Simulation summary

| Compound | Functional | Remark | Adatom migration barrier for hopping in the most favourable direction [eV] |
|---|---|---|---|
| a single Cl adatom on Re(0001) | DFT (PBEsol) | the same calculation in r2SCAN+rVV10 missed its lab check on barriers | 0.302 |